Simulation summary

crystal	system	method	remark	result
amorphous Ga2O3	O vacancy (charge +1; the missing O was bonded to 3 Ga; nearest metals Ga at 1.7 Å, Ga at 1.8 Å, Ga at 2.1 Å, Ga at 3.1 Å and Ga at 3.1 Å)	LAK on r²SCAN geometries	not checked against measurements; a learned potential made the glass; this form is never the stable one in HSE06	RMS field spread σ_B of the whole In, Ga and H EPR hyperfine pattern about its center of gravity 102.8 mT; overall ESR hyperfine broadening from In, Ga and H nuclei (standard deviation σ, single dominant nucleus excluded) 12.5 mT; spin-density participation ratio normalised to a cell of about 180 atoms 0.033
Cu2O(100) with a bridging OH density of 5.6 nm⁻², as a model of the native oxide on Cu	tricarbonyl(trimethylenemethane)ruthenium adsorbed on a full inhibitor layer of acetic acid (bound by AcOH + OH* → C2H3O2* + H2O; 5.6 per nm²), less one molecule per cell,, 1.43 nm² of surface per supercell	rev-vdW-DF2//r²SCAN+rVV10	not checked against measurements	E_ads of the molecule (negative = bound) -0.56 eV
gaseous MoCp(CO)	name: carbonyl(cyclopentadienyl)molybdenum	ωB97M-V//ωB97X-D3(BJ)	a ground state's spin is unsure	Mo 4d character of the orbital vacated on vertical ionization 72 %; C 2p character of the orbital vacated on vertical ionization 14 %; O 2p character of the orbital vacated on vertical ionization 10 %; hole-orbital RMS radius (vertical ionisation) 1.7 Å
aqueous oxidation of the Si-H bond of Si(SiH3)3-H (a cluster model of silicon) by H2O2 with H3O⁺	3 additional explicit water molecules, 1 M preassociated etchant, single-step oxidation	PBE0-D3(BJ)/SMD//B3LYP-D4	this method missed its lab check	ΔG‡ at 25 °C (maximum rise in G from the reactants or any prior minimum) 115.2 kJ mol⁻¹; log10(k_Eyring/s⁻¹) per bond at 25 °C with 1 mol/L pre-associated etchant -7.4
a-SiO2 (4.1 OH/nm²)	reaction O-H* + MoCl5 → O-MoCl4* + HCl at a full inhibitor layer of 2,2,6,6-tetramethyl-3,5-heptanedione (enol) (bound by Hthd + OH* → C11H19O2* + H2O; 1.4 per nm²), surface cell area 1.45 nm², p = 10 Pa	transition-state theory on rev-vdW-DF2//r²SCAN+rVV10	not checked against measurements; one patch of a glass that a learned potential made; the reference layer relaxed to a lower form; the slab has a lower form; with estimated vibrations	log10 of the net rate per site in s⁻¹ at 250 °C, ignoring competing reactions -6.9; log10 of the net rate per site in s⁻¹ at 400 °C, ignoring competing reactions -5.7; log10 of the net rate per site in s⁻¹ at 550 °C, ignoring competing reactions -4.9
gaseous PtMe(cod)	name: (1,5-cyclooctadiene)(methyl)platinum	r²SCAN-D4//ωB97X-D3(BJ)	not checked against measurements	vertical IE 6.27 eV; adiabatic ionisation potential (AIP) 5.92 eV; electron affinity (vertical) 0.44 eV; adiabatic EA (anion rearranges during geometry optimization) 1.10 eV; anion vertical detachment energy (after anion rearrangement) 2.05 eV
(0001) surface of β-Si3N4 covered by 6.0 NH2 and 6.0 NH per nm²	reaction Mo(CO)6 → Mo(CO)5* + CO (neutral ligand's displacement), slab model with a 1.50 nm² lateral cell	transition-state theory on HSE06-D3(BJ)//r²SCAN+rVV10	not checked against measurements	lg(k/s⁻¹), adsorbed state → TS, at 300 °C 0.6; lg(k/s⁻¹), adsorbed state → TS, at 400 °C 2.4
OZn	N incorporated on the O sublattice paired with Cu incorporated on the Zn sublattice (NO–CuZn), charge +2, spin 1, about Cs symmetry, nucleus: Cu with 2 O at 1.85 Å and 1 N at 1.87 Å, part of the defect, 1.87 Å from the atom with the most spin	r²SCAN on HSE06 geometries	-	spin density integrated over the atom's Voronoi cell 0.481 electrons
C-decorated asymmetric Σ75 (3 -4 0)/(2 -11 10) GB (52.2°) in fcc Ir	lowest-energy configuration from the search, coverage 3.61 nm⁻²	PBEsol + Landauer transport	the same calculation in r2SCAN missed its lab check on pure metals' clean boundaries	ΔRA relative to the clean boundary 0.080 fΩ m²; areal resistance 0.652 fΩ m²; average reflection probability R for electrons incident from the (3 -4 0) grain 57.5 %; average reflection probability R for electrons incident from the (2 -11 10) grain 56.8 %; Landauer conductance per unit area 0.8761 ×10¹⁵ S/m²
reaction of [Ru(H2O)6]³⁺ with NH3 in water to yield [Ru(NH3)(H2O)5]³⁺ and H2O	-	ωB97M-V/SMD//B3LYP-D4 with 12 explicit outer waters	this method missed its lab check; the method's mean absolute error on like measurements is 1.8 log units	log K for binding at 25 °C 10.5; standard reaction Gibbs energy at 25 °C -59.9 kJ mol⁻¹
a-Al2O3 (7.2 OH/nm²)	reaction O-H* + Mo(NtBu)2(NMe2)2 → O-Mo(NtBu)2(NMe2)* + HNMe2 (Mo(NtBu)2(NMe2)2 = bis(tert-butylimido)bis(dimethylamido)molybdenum) at a full inhibitor layer of aniline (bound by aniline + OH* → C6H6N* + H2O; 4.5 per nm²), less one molecule per cell,, surface cell area 1.11 nm², p = 10 Pa	transition-state theory on rev-vdW-DF2//r²SCAN+rVV10	not checked against measurements; crowded by its periodic images; from a constrained structure, not a true saddle; one patch of a glass that a learned potential made; the final products' energy is unknown; the slab has a lower form; with estimated vibrations	log10 of the net rate per site in s⁻¹ at 150 °C, ignoring competing reactions -72.3; log10 of the net rate per site in s⁻¹ at 250 °C, ignoring competing reactions -59.6; log10 of the net rate per site in s⁻¹ at 350 °C, ignoring competing reactions -50.9
F-transfer step from adsorbed AlH2F to the Mo(110) surface, AlH2F* → AlH2* + F*	-	rev-vdW-DF2	this method puts whole depositions too far uphill	surface reaction energy ΔE, each adsorbate in its own cell 0.81 eV
neutral Mn atom interacting with a neutral Cd atom in vacuum	lowest-energy state found, with respect to the isolated atoms	scalar-relativistic ωB97M-V	not checked against measurements	two-body interaction energy at 2.2 Å separation 1.885 eV; two-body interaction energy at 2.4 Å separation 0.950 eV; two-body interaction energy at 2.6 Å separation 0.455 eV; two-body interaction energy at 2.8 Å separation 0.194 eV; two-body interaction energy at 3 Å separation 0.059 eV
amorphous In-Ga oxide (In:Ga = 3:1)	O atom (bonded to 4 In; 3.45 Å from the defect) at an O vacancy (charge 0; the missing O was bonded to 2 In and 2 Ga; nearest metals Ga at 1.8 Å, In at 1.9 Å, Ga at 2.2 Å, In at 2.7 Å and Ga at 3.3 Å)	LAK on r²SCAN geometries	such values missed their lab check; a learned potential made the glass; it may ionize in a larger cell	oxygen-17 quadrupolar coupling C_Q -1.81 MHz
aqueous conversion of [Fe(C2H6O7P2)(OH)(H2O)3] (octahedral, sextet, ligand bound by 2 phosphoryl O, protonated at alcohol O and phosphoryl O ×2) to [Fe(C2H6O7P2)(OH)(H2O)2] (octahedral, sextet, ligand bound by 1 alcohol OH and 2 phosphoryl O, protonated at coordinated alcohol O and phosphoryl O ×2)	balanced by liquid water; ligand, in any protonation state: 1-hydroxyethane-1,1-diphosphonate	LC-ωPBE-D3(BJ)/SMD//B3LYP-D4 with no outer waters	not checked against measurements	standard Gibbs free energy change at 25 °C -2.6 kJ mol⁻¹
a free-standing (110) film of 4 cation layers cut from polar orthorhombic (Pca21) ZrO2	polar axis c, bare	r²SCAN+rVV10	not checked against measurements	layer-averaged cation Bader charge (cation layer 1 from the surface, mean of top and bottom) 2.59 e; layer-averaged cation Bader charge (cation layer 2 from the surface, mean of top and bottom) 2.66 e